Calculated properties

TiV2Mo (space group F-43m, #216), (110) surface, 4.3 Å film by HSE (remark: doubtful: it includes the strain energy of another functional's geometry) → surface energy 2.4 J/m2
Mg2ZnS2Se (space group Cmc21, #36), (110) surface, 6.0 Å film by vdW-DF-cx (remark: doubtful: it includes the strain energy of another functional's geometry) → surface energy 0.6 J/m2